Computed values

[r2SCAN] intermetallic MoW2Rh5 [Amm2]: mean distance from W to its 12 nearest neighbours = 2.725 Å